DFT results

elemental silicon, B–Al defect pair (BSi–AlSi), charge -1, spin 1/2, about C3v symmetry, nucleus: Si with 3 Si at 2.34 to 2.37 Å and 1 Al at 2.46 Å, 3.99 Å from the atom with the most spin, mean of 3 alike by PBEsol on HSE06 geometries (remark: probably depends on the cell's size) => spin-up minus spin-down electron count in the atom's Voronoi cell 0.013 electrons